DFT results

compound; space group; method; result
Li2PaBr6; P-31m; r2SCAN+rVV10; "mean Bader charge (Li) 0.91 e; mean Bader charge (Pa) 2.32 e; mean Bader charge (Br) -0.69 e"
Ti6GaGe; P-6m2; DFT (r2SCAN); "mean Bader charge (Ti) 0.60 e; mean Bader charge (Ga) -1.67 e; mean Bader charge (Ge) -1.91 e"
SrC8; Fddd; DFT (r2SCAN); "mean Bader charge (Sr) 1.43 e; mean Bader charge (C) -0.18 e"
ordered Ta0.2Nb0.8Mn; P4/mmm; DFT (r2SCAN); "mean Bader charge (Ta) 0.72 e; mean Bader charge (Nb) 0.74 e; mean Bader charge (Mn) -0.74 e"
Ruddlesden–Popper antiperovskite Li7O2Br3; -; DFT (r2SCAN); "mean Bader charge (Li) 0.90 e; mean Bader charge (O) -1.74 e; mean Bader charge (Br) -0.93 e"
Ba2CuGe2Si; Fmmm; DFT (r2SCAN); "mean Bader charge (Ba) 1.24 e; mean Bader charge (Cu) -0.31 e; mean Bader charge (Ge) -0.79 e; mean Bader charge (Si) -0.59 e"
NiPd4In5; P4/mmm; DFT (r2SCAN); "mean Bader charge (Ni) -0.34 e; mean Bader charge (Pd) -0.62 e; mean Bader charge (In) 0.56 e"
Ti2Co2Au; P4/mbm; DFT (r2SCAN); "mean Bader charge (Ti) 1.39 e; mean Bader charge (Co) -0.91 e; mean Bader charge (Au) -0.95 e"
perovskite-type RbNbO3; Amm2; DFT (r2SCAN); "mean Bader charge (Rb) 0.84 e; mean Bader charge (Nb) 2.80 e; mean Bader charge (O) -1.21 e"
Y2PtCu; Pmc21; DFT (r2SCAN); "mean Bader charge (Y) 1.63 e; mean Bader charge (Pt) -2.10 e; mean Bader charge (Cu) -1.16 e"
C16H8Cl2Cu2N4O2; P-1; r2SCAN+rVV10; "mean Bader charge (Cu) 0.73 e; mean Bader charge (C) 0.40 e; mean Bader charge (O) -1.17 e; mean Bader charge (N) -1.31 e; mean Bader charge (H) 0.13 e; mean Bader charge (Cl) -0.65 e"
ZrSn2O6; P-31m; DFT (r2SCAN); "mean Bader charge (Zr) 2.76 e; mean Bader charge (Sn) 2.57 e; mean Bader charge (O) -1.32 e"
Y2FeCo3; P63/mmc; DFT (r2SCAN); "mean Bader charge (Y) 1.45 e; mean Bader charge (Fe) -0.44 e; mean Bader charge (Co) -0.82 e"
BaPb5Te6; C2/m; r2SCAN+rVV10; "mean Bader charge (Ba) 1.37 e; mean Bader charge (Pb) 0.78 e; mean Bader charge (Te) -0.88 e"
Ca2PbPtO6; P21/c; DFT (r2SCAN); "mean Bader charge (Ca) 1.61 e; mean Bader charge (Pb) 2.05 e; mean Bader charge (Pt) 1.62 e; mean Bader charge (O) -1.15 e"
Mg5RhPt6; Immm; DFT (r2SCAN); "mean Bader charge (Mg) 1.62 e; mean Bader charge (Rh) -0.27 e; mean Bader charge (Pt) -1.31 e"
Ba2LaRuO6; R-3; DFT (r2SCAN); "mean Bader charge (Ba) 1.58 e; mean Bader charge (La) 2.07 e; mean Bader charge (Ru) 2.15 e; mean Bader charge (O) -1.23 e"
Tb6OsI10; P-1; r2SCAN+rVV10; "mean Bader charge (Tb) 1.62 e; mean Bader charge (Os) -2.82 e; mean Bader charge (I) -0.69 e"
CoGaGe; Pnma; DFT (r2SCAN); "mean Bader charge (Co) -0.32 e; mean Bader charge (Ga) 0.41 e; mean Bader charge (Ge) -0.08 e"
Ca3Pd2Zn2; Pbcm; DFT (r2SCAN); "mean Bader charge (Ca) 1.33 e; mean Bader charge (Pd) -1.38 e; mean Bader charge (Zn) -0.61 e"
Li4Co5SnO12; C2/m; r2SCAN+U; "mean Bader charge (Li) 0.91 e; mean Bader charge (Co) 1.50 e; mean Bader charge (Sn) 2.55 e; mean Bader charge (O) -1.14 e"
Sr3Zn3Al8; Immm; DFT (r2SCAN); "mean Bader charge (Sr) 1.26 e; mean Bader charge (Zn) -0.73 e; mean Bader charge (Al) -0.20 e"
Pd9Au2Sb; P4/mmm; DFT (r2SCAN); "mean Bader charge (Pd) -0.04 e; mean Bader charge (Au) -0.17 e; mean Bader charge (Sb) 0.73 e"
HfTa2Cr8Al; P3m1; DFT (r2SCAN); "mean Bader charge (Hf) 1.32 e; mean Bader charge (Ta) 0.61 e; mean Bader charge (Cr) -0.43 e; mean Bader charge (Al) 0.94 e"